With HSE06//r²SCAN+rVV10, we obtain for the reaction H(surface) + 1/2 I2(g) → I(surface) + 1/2 H2(g) on 4H-SiC(0001), with one H on each top Si atom, after replacing 12.2 H per nm² by I (0.98 nm² cell) (remark: r2SCAN+rVV10 missed its lab check on metals; a rebuilt layer, which a real surface needn't reach; on the hexagonally stacked one of this polytype's two terraces) a coverage-averaged reaction energy, 0 → this coverage of 0.97 eV.
With HSE06//r²SCAN+rVV10, we obtain for the reaction 1/2 Br2(g) → Br(surface) on Br/Si(111), coverage 5.2 Br nm⁻², adsorbed on the clean 2×2 adatom/rest-atom reconstruction (1.53 nm² cell) (remark: r2SCAN+rVV10 missed its lab check on metals; a rebuilt layer, which a real surface needn't reach) a coverage-averaged reaction energy, 0 → this coverage of -2.22 eV and a coverage-averaged reaction energy, 3.9 nm⁻² → this coverage of -1.94 eV.
Calculations on the reaction O(surface) + Cl2(g) → 2 Cl(surface) + 1/2 O2(g) on clean hexagonal La2O3(0001) surface after substitution of 1.7 O nm⁻² by 2 Cl each (1.20 nm² cell) with RPBE//r²SCAN+rVV10 (remark: not checked against measurements) yield a coverage-averaged reaction energy, 0 → this coverage of -1.25 eV.
With r²SCAN+rVV10, we obtain for the reaction Cl(g) → Cl(surface) on initially bare Au(100), after adsorbing 8.9 Cl per nm² (1.34 nm² cell) (remark: this method missed its lab check; a rebuilt layer, which a real surface needn't reach) a coverage-averaged reaction energy, 0 → this coverage of -2.48 eV.
With rev-vdW-DF2//r²SCAN+rVV10, we obtain for the reaction HI(g) → I(surface) + 1/2 H2(g) on I adsorbed on clean Ir(100), coverage 3.4 nm⁻² (1.18 nm² cell) (remark: r2SCAN+rVV10 missed its lab check) a coverage-averaged reaction energy, 0 → this coverage of -2.31 eV.
With RPBE//r²SCAN+rVV10, we obtain for the reaction 1/2 S2(g) → S(surface) on S adsorbed on clean Ag(111), coverage 4.6 nm⁻² (0.86 nm² cell) (remark: r2SCAN+rVV10 missed its lab check; a rebuilt layer, which a real surface needn't reach) a coverage-averaged reaction energy, 0 → this coverage of -0.75 eV and a coverage-averaged reaction energy, 3.5 nm⁻² → this coverage of -0.82 eV.
Calculations on the reaction 1/2 F2(g) → F(surface) on W(110), with half a layer of O in threefold hollows (2×1), after adsorbing 3.5 F per nm² (1.13 nm² cell) with RPBE//r²SCAN+rVV10 (remark: r2SCAN+rVV10 missed its lab check) yield a coverage-averaged reaction energy, 0 → this coverage of -3.33 eV.
Calculations on the reaction HF(g) → HF(surface, split or whole) on initially clean rutile SnO2(110) with 7.0 adsorbed HF molecules per nm² (1.29 nm² cell) with RPBE//r²SCAN+rVV10 (remark: not checked against measurements; sensitive to the slab's thickness) yield a coverage-averaged reaction energy, 0 → this coverage of -0.98 eV and a coverage-averaged reaction energy, 4.7 nm⁻² → this coverage of -0.31 eV.
With RPA@PBEsol//r²SCAN+rVV10, we obtain for the reaction HBr(g) → HBr(surface, split or whole) on SrO-terminated tetragonal SrTiO3(001), initially clean, with 9.9 HBr nm⁻² adsorbed (1.21 nm² cell) (remark: not checked against measurements; a lower structure may exist; a rebuilt layer, which a real surface needn't reach) a coverage-averaged reaction energy, 0 → this coverage of -1.70 eV.
Calculations on the reaction O(g) → O(surface) on O-covered (11.5 per nm²) rearranged C54-TiSi2(001), starting from the bare surface (1.57 nm² cell) with r²SCAN+rVV10 (remark: not checked against measurements; a rebuilt layer, which a real surface needn't reach; r2SCAN+rVV10's magnetism here may be an artefact) yield a coverage-averaged reaction energy, 0 → this coverage of -7.04 eV.
With rev-vdW-DF2//r²SCAN+rVV10, we obtain for the reaction 1/2 Br2(g) → Br(surface) on Br adsorbed on clean Mo(211), coverage 12.4 nm⁻² (0.97 nm² cell) (remark: r2SCAN+rVV10 missed its lab check; a rebuilt layer, which a real surface needn't reach; r2SCAN+rVV10's magnetism here may be an artefact) a coverage-averaged reaction energy, 0 → this coverage of -1.89 eV and a coverage-averaged reaction energy, 8.3 nm⁻² → this coverage of -0.35 eV.
Calculations on the reaction N(g) → N(surface) on N adsorbed on clean Nb(110), coverage 6.5 nm⁻² (0.92 nm² cell) with RPBE//r²SCAN+rVV10 (remark: r2SCAN+rVV10 missed its lab check; a rebuilt layer, which a real surface needn't reach) yield a coverage-averaged reaction energy, 0 → this coverage of -7.20 eV.
Calculations on the reaction Cl(g) → Cl(surface) on Cl adsorbed on clean Ru(10-10), coverage 13.1 nm⁻² (0.92 nm² cell) with r²SCAN+rVV10 (remark: this method missed its lab check; a rebuilt layer, which a real surface needn't reach; r2SCAN+rVV10's magnetism here may be an artefact) yield a coverage-averaged reaction energy, 0 → this coverage of -3.23 eV.
With rev-vdW-DF2//r²SCAN+rVV10, we obtain for the reaction HCl(g) → HCl(surface, split or whole) on otherwise bare amorphous HfO2 slab carrying 15.1 adsorbed HCl per nm² (1.20 nm² cell) (remark: not checked against measurements; a rebuilt layer, which a real surface needn't reach; one patch of a glass that a learned potential made) a coverage-averaged reaction energy, 10.0 nm⁻² → this coverage of -0.58 eV.
With rev-vdW-DF2//r²SCAN+rVV10, we obtain for the reaction HF(g) → F(surface) + 1/2 H2(g) on F adsorbed on clean Pd(111), coverage 11.4 nm⁻² (0.79 nm² cell) (remark: r2SCAN+rVV10 missed its lab check; a rebuilt layer, which a real surface needn't reach; its electronic state is in doubt; r2SCAN+rVV10's magnetism here may be an artefact) a coverage-averaged reaction energy, 0 → this coverage of 0.74 eV.
With RPBE//r²SCAN+rVV10, we obtain for the reaction HF(g) → HF(surface, split or whole) on fluorinated anatase TiO2(101), with 5.2 terminal F and 5.2 bridging F per nm², after adsorbing 1.7 HF per nm² (1.16 nm² cell) (remark: not checked against measurements; a rebuilt layer, which a real surface needn't reach) a coverage-averaged reaction energy, 0 → this coverage of -0.42 eV and a coverage-averaged reaction energy, 0.9 nm⁻² → this coverage of -0.92 eV.
With r²SCAN+rVV10, we obtain for the reaction H(g) → H(surface) on bare TaN(100) in the cubic structure following hydrogen adsorption, 1.3 × 10¹⁴ cm⁻² H added (0.77 nm² cell) (remark: not checked against measurements; the starting surface has a lower form) a coverage-averaged reaction energy, 0 → this coverage of -2.81 eV.
With HSE06//r²SCAN+rVV10, we obtain for the reaction O(surface) + Br2(g) → 2 Br(surface) + 1/2 O2(g) on initially bare m-WO3(001) at an oxygen replacement density of 0.9 nm⁻², with 2 Br taking the place of each O (1.08 nm² cell) (remark: not checked against measurements) a coverage-averaged reaction energy, 0 → this coverage of 1.57 eV.
Calculations on the reaction HF(g) → HF(surface, split or whole) on initially bare diamond(100), with symmetric dimers (2×1), after adsorbing 7.9 HF per nm² (1.01 nm² cell) with rev-vdW-DF2//r²SCAN+rVV10 (remark: r2SCAN+rVV10 missed its lab check on metals; r2SCAN+rVV10's magnetism here may be an artefact) yield a coverage-averaged reaction energy, 0 → this coverage of -3.05 eV and a coverage-averaged reaction energy, 4.0 nm⁻² → this coverage of -3.02 eV.
Calculations on the reaction HCl(g) → Cl(surface) + 1/2 H2(g) on rearranged form of bare β-Si3N4(0001), after adsorbing 4.0 Cl per nm² (1.50 nm² cell) with r²SCAN+rVV10 (remark: not checked against measurements; a rebuilt layer, which a real surface needn't reach; its edge-sharing tetrahedra may be unusually reactive) yield a coverage-averaged reaction energy, 0 → this coverage of -1.56 eV.
With rev-vdW-DF2//r²SCAN+rVV10, we obtain for the reaction H2O(g) → O(surface) + H2(g) on Ge(100)-(2×1)-Cl with Cl–Ge–Ge–Cl dimers, after uptake of 1.6 O per nm² (1.28 nm² cell) (remark: r2SCAN+rVV10 missed its lab check on metals; a rebuilt layer, which a real surface needn't reach) a coverage-averaged reaction energy, 0 → this coverage of 0.04 eV.
Calculations on the reaction O(surface) + H2S(g) → S(surface) + H2O(g) on initially bare α-Al2O3(1-102), after replacing 4.1 O per nm² by S (1.22 nm² cell) with RPA@PBEsol//r²SCAN+rVV10 (remark: not checked against measurements) yield a coverage-averaged reaction energy, 0 → this coverage of 0.76 eV.
Calculations on the reaction 1/2 N2(g) → N(surface) on N adsorbed on clean Rh(100), coverage 13.9 nm⁻² (1.15 nm² cell) with rev-vdW-DF2//r²SCAN+rVV10 (remark: r2SCAN+rVV10 missed its lab check; a rebuilt layer, which a real surface needn't reach; r2SCAN+rVV10's magnetism here may be an artefact) yield a coverage-averaged reaction energy, 0 → this coverage of 0.15 eV and a coverage-averaged reaction energy, 10.5 nm⁻² → this coverage of 0.83 eV.
With RPBE//r²SCAN+rVV10, we obtain for the reaction O(surface) + Br2(g) → 2 Br(surface) + 1/2 O2(g) on previously bare (111) facet of bixbyite-phase Y2O3 on which O atoms at an areal density of 4.6 nm⁻² have each been replaced with 2 Br (1.94 nm² cell) (remark: not checked against measurements; a rebuilt layer, which a real surface needn't reach) a coverage-averaged reaction energy, 0 → this coverage of -0.14 eV.
Calculations on the reaction HBr(g) → HBr(surface, split or whole) on initially bare Cu2O(111), after adsorbing 2.4 HBr per nm² (1.24 nm² cell) with r²SCAN+rVV10 (remark: not checked against measurements; a rebuilt layer, which a real surface needn't reach) yield a coverage-averaged reaction energy, 0 → this coverage of -2.32 eV and a coverage-averaged reaction energy, 0.8 nm⁻² → this coverage of -2.22 eV.
With RPBE//r²SCAN+rVV10, we obtain for the reaction N(surface) + 3 HF(g) → 3 F(surface) + NH3(g) on initially bare ZrN(100) after substitution of 4.8 N per nm², each by 3 F (0.84 nm² cell) (remark: not checked against measurements; a rebuilt layer, which a real surface needn't reach; its electronic state is in doubt) a coverage-averaged reaction energy, 0 → this coverage of -3.44 eV and a coverage-averaged reaction energy, 2.4 nm⁻² → this coverage of -3.14 eV.
Calculations on the reaction HCl(g) → Cl(surface) + 1/2 H2(g) on initially bare Co(0001), after adsorbing 1.6 Cl per nm² (0.63 nm² cell) with r²SCAN+rVV10 (remark: this method missed its lab check) yield a coverage-averaged reaction energy, 0 → this coverage of -1.73 eV.
Calculations on the reaction O(surface) + 2 HCl(g) → 2 Cl(surface) + H2O(g) on surface obtained from clean α-MoO3(010) by exchanging 0.8 O/nm² for 2 Cl apiece (1.29 nm² cell) with r²SCAN+rVV10 (remark: not checked against measurements; a rebuilt layer, which a real surface needn't reach; the slab may be too thin) yield a coverage-averaged reaction energy, 0 → this coverage of 0.54 eV.
Calculations on the reaction O(surface) + H2S(g) → S(surface) + H2O(g) on rearranged form of bare monoclinic ZrO2(001), after replacing 8.4 O per nm² by S (1.07 nm² cell) with rev-vdW-DF2//r²SCAN+rVV10 (remark: not checked against measurements; a rebuilt layer, which a real surface needn't reach) yield a coverage-averaged reaction energy, 0 → this coverage of 0.22 eV and a coverage-averaged reaction energy, 5.6 nm⁻² → this coverage of 0.70 eV.